Simulation summary

bare TiN(100) against amorphous SiO2 terminated by 4.1 OH per nm², initial uptake of MoCl5 after the inhibitor trimethoxy(propyl)silane (100 Pa; a full layer wherever it stays), precursor at 10 Pa; transition-state theory on r2SCAN+rVV10 (no better than guessing on published processes) (remark: this method missed its lab check on sticking probabilities; first steps on ideal surfaces, not a film's selectivity; one patch of a glass that a learned potential made; the slab has a lower form; this approach missed its lab check on selectivity; uptake on SiO2 may be too low; uptake on TiN(100) may be too high); log10 of the uptake rate on TiN(100) over that on SiO2 at 250 °C 1.0; log10 of the uptake rate on TiN(100) over that on SiO2 at 400 °C 1.8; log10 of the uptake rate on TiN(100) over that on SiO2 at 550 °C 2.2